We ran DFT (r2SCAN) on AgScSrTe3 (Cmcm) and found that its computed band gap is 0.7 eV.